1. SbN (antimony mononitride) in Pmn21: r²SCAN+rVV10 formation energy 0.30 eV/atom
2. RuScMg2O6 in Pc: r2SCAN meta-GGA density 4.50 g/cm³, cohesive energy 5.59 eV/atom
3. wolframite-type ScTaO4 in P2/c: HSE06 hybrid DFT theoretical band gap 5.81 eV
4. HoOsBeB in P212121: DFT (PBE) (remark: 4f levels left out) theoretical band gap 0.00 eV
5. BeNiMn in P63/mmc: r2SCAN meta-GGA largest atomic moment 3.22 μB, magnetisation 0.00 T, size of the spin polarisation at Fermi level 0.0 %, lead of parallel spins over the best other order -14 meV per magnetic atom
6. WCoCl5 in R3m: r²SCAN+U+rVV10 volume 28.3 Å³/atom
7. V2NaKCl6 in P312: r²SCAN+U density 2.53 g/cm³
8. SnIn2Tm in P4/mmm: r2SCAN meta-GGA formation energy -0.44 eV/atom
9. La2SiB7 in Cmmm: r2SCAN meta-GGA density 5.15 g/cm³, energy above competing phases 83 meV/atom, cohesive energy 6.16 eV/atom, states at Fermi level 0.15 per eV per atom
10. KEu2TaO5 in Immm: DFT (PBE) formation energy -2.75 eV/atom
11. FeRa2GeO6 in Pmc21: r²SCAN+U volume 16.6 Å³/atom
12. ScReSn4 in I4/mcm: r2SCAN meta-GGA magnetic moment 0.00 μB/atom
13. Sc3Ni2Ge3 in Cmcm: DFT (PBE) density 5.84 g/cm³, energy above competing phases 6 meV/atom, cohesive energy 4.95 eV/atom, states at Fermi level 0.42 per eV per atom
14. Os4MgYB4 in F222, NM calculation: r2SCAN meta-GGA formation energy -0.30 eV/atom
15. CdCrO7S in P-1: r2SCAN meta-GGA shear modulus 11.8 GPa, Young's modulus 30.3 GPa
16. Mg2ZrI6 in P21/m: r²SCAN+rVV10 theoretical band gap 0.14 eV